First-principles data

At the SevenNet-l3i5+D3(BJ) (machine-learned potential) level, Sr2Sc2O5 (P4/mmm) (remark: without LO-TO splitting) shows a highest-frequency Γ mode without LO–TO splitting of 736 cm-1.